Calculated properties

one-shot HSE06 on r²SCAN+rVV10 orbitals and geometries gives an unsupported (001) nanosheet comprising 6 cationic layers of orthorhombic Pca21-HfO2 (polar axis c, 1×2 cell, with 2 × (OH⁻ added on the positive face and H⁺ added on the negative face), doped with 1 Ba for Hf and 1 O vacancy per 52 Å² cell, dopants in the outermost cation layer at the polarization's negative face) (remark: not checked against measurements) a solution energy (taking up rock-salt BaO and giving off monoclinic HfO2) of -2.266 eV per Ba.